Computed values

Compound & Symmetry & Theory & Result \\
\hline
C₅H₇ClN₂O₃S & No. 14 & r2SCAN+rVV10 & average Bader charge of C 0.21 e; average Bader charge of H 0.34 e; average Bader charge of O -1.41 e; average Bader charge of N -1.26 e; average Bader charge of S 3.46 e; average Bader charge of Cl -0.20 e \\
PdF2 & P21/c & r2SCAN+rVV10 & average Bader charge of Pd 1.18 e; average Bader charge of F -0.59 e \\
Y₂Mn₄Zn₃C₃ & No. 15 & r²SCAN & average Bader charge of Y 1.71 e; average Bader charge of Mn 0.77 e; average Bader charge of Zn -0.55 e; average Bader charge of C -1.61 e \\
Ba2Pd2In & C2/c & r²SCAN & average Bader charge of Ba 1.15 e; average Bader charge of Pd -1.00 e; average Bader charge of In -0.30 e \\
Ce₂UNpN₆ & No. 14 & r²SCAN & average Bader charge of Ce 1.98 e; average Bader charge of U 2.49 e; average Bader charge of Np 2.33 e; average Bader charge of N -1.46 e \\
KLi₆IrO₆ & No. 166 & r²SCAN & average Bader charge of K 0.81 e; average Bader charge of Li 0.88 e; average Bader charge of Ir 2.00 e; average Bader charge of O -1.35 e \\
Hg₂Os₂O₇ & No. 227 & r²SCAN & average Bader charge of Hg 1.11 e; average Bader charge of Os 2.42 e; average Bader charge of O -1.01 e \\
HfZr₃O & No. 221 & r²SCAN & average Bader charge of Hf -0.46 e; average Bader charge of Zr 0.67 e; average Bader charge of O -1.55 e \\
Rb₂CaSn₂Se₄ & No. 12 & r2SCAN+rVV10 & average Bader charge of Rb 0.80 e; average Bader charge of Ca 1.50 e; average Bader charge of Sn 0.71 e; average Bader charge of Se -1.13 e \\
Ca₂IrGa₃ & No. 166 & r²SCAN & average Bader charge of Ca 1.31 e; average Bader charge of Ir -1.46 e; average Bader charge of Ga -0.39 e \\
HfRhPd₂ & No. 123 & r²SCAN & average Bader charge of Hf 1.81 e; average Bader charge of Rh -0.64 e; average Bader charge of Pd -0.58 e \\
Zr₆PdGe₂ & No. 189 & r²SCAN & average Bader charge of Zr 1.00 e; average Bader charge of Pd -2.21 e; average Bader charge of Ge -1.90 e \\
La₂Ni & No. 12 & r²SCAN & average Bader charge of La 0.72 e; average Bader charge of Ni -1.45 e \\
Ag₆ThF₁₂ & No. 148 & r²SCAN & average Bader charge of Ag 0.97 e; average Bader charge of Th 2.98 e; average Bader charge of F -0.73 e \\
Ba₃Pd₄Al₄ & No. 63 & r²SCAN & average Bader charge of Ba 1.21 e; average Bader charge of Pd -2.20 e; average Bader charge of Al 1.29 e \\
K₂SrCdBiSb & No. 26 & r2SCAN+rVV10 & average Bader charge of K 0.72 e; average Bader charge of Sr 1.40 e; average Bader charge of Cd 0.09 e; average Bader charge of Bi -1.37 e; average Bader charge of Sb -1.55 e \\
TiVCP & No. 187 & r²SCAN & average Bader charge of Ti 1.62 e; average Bader charge of V 1.40 e; average Bader charge of C -1.82 e; average Bader charge of P -1.20 e \\
Fe3Rh4Ga & P4/mmm & r²SCAN & average Bader charge of Fe 0.69 e; average Bader charge of Rh -0.66 e; average Bader charge of Ga 0.55 e \\
Na₃YPu₂Se₆ & No. 12 & r2SCAN+rVV10 & average Bader charge of Na 0.86 e; average Bader charge of Y 1.96 e; average Bader charge of Pu 1.73 e; average Bader charge of Se -1.33 e \\
Cs₃NpO₄(OH)₂·3H₂O & No. 15 & r²SCAN & average Bader charge of Cs 0.90 e; average Bader charge of Np 2.91 e; average Bader charge of O -1.16 e; average Bader charge of H 0.61 e \\
Sr₄LaMg₅ & No. 123 & r²SCAN & average Bader charge of Sr 1.13 e; average Bader charge of La 0.65 e; average Bader charge of Mg -1.03 e \\
BaIn2Sn2 & I4/mmm & r²SCAN & average Bader charge of Ba 1.30 e; average Bader charge of In -0.03 e; average Bader charge of Sn -0.62 e \\
La₃NiGa₃Ge₂ & No. 189 & r²SCAN & average Bader charge of La 1.38 e; average Bader charge of Ni -0.68 e; average Bader charge of Ga -0.29 e; average Bader charge of Ge -1.28 e \\
ZrNi₄Cu & No. 216 & r²SCAN & average Bader charge of Zr 1.69 e; average Bader charge of Ni -0.40 e; average Bader charge of Cu -0.11 e \\
Ca₂CuGe₃ & No. 25 & r²SCAN & average Bader charge of Ca 1.41 e; average Bader charge of Cu -0.45 e; average Bader charge of Ge -0.79 e \\
RbBe₂F₅ & No. 5 & r²SCAN & average Bader charge of Rb 0.93 e; average Bader charge of Be 1.78 e; average Bader charge of F -0.90 e \\
Y₂ScAg₃ & No. 123 & r²SCAN & average Bader charge of Y 1.58 e; average Bader charge of Sc 1.54 e; average Bader charge of Ag -1.57 e \\
NH₄OCN & No. 129 & r2SCAN+rVV10 & average Bader charge of C 2.00 e; average Bader charge of H 0.50 e; average Bader charge of O -1.28 e; average Bader charge of N -1.36 e \\
RbAgAu₂S₂ & No. 12 & r2SCAN+rVV10 & average Bader charge of Rb 0.84 e; average Bader charge of Ag 0.33 e; average Bader charge of Au -0.02 e; average Bader charge of S -0.56 e \\
ordered Cd₀.₅Zn₀.₅Te₀.₅Se₀.₅ & No. 24 & r2SCAN+rVV10 & average Bader charge of Cd 0.70 e; average Bader charge of Zn 0.72 e; average Bader charge of Te -0.60 e; average Bader charge of Se -0.82 e \\
Y3CrAl3Sn2 & P-62m & r²SCAN & average Bader charge of Y 1.54 e; average Bader charge of Cr -0.75 e; average Bader charge of Al 0.06 e; average Bader charge of Sn -2.02 e \\
Ho₇Co₆Sn₂₃ & No. 164 & r²SCAN & average Bader charge of Ho 1.47 e; average Bader charge of Co -0.62 e; average Bader charge of Sn -0.29 e \\